Compound	Space group	Theory	Remark	Mixing enthalpy with respect to C2/m CaBi$_{2}$O$_{4}$ and C2/m CaBi$_{2}$S$_{4}$ [meV per atom]
CaBi$_{2}$S$_{2}$O$_{2}$	Cm, No. 8	DFT (LDA)	doubtful: the cell and its end members may not have kept one structure	111.8